* Ru6LaDyB3C in P-6m2: r2SCAN+D3(BJ)-ATM density of states within about 0.4 eV of the Fermi level 0.795 states/eV per atom, spin polarisation near the Fermi level -28.56 %, largest spin moment on one atom 4.791 μB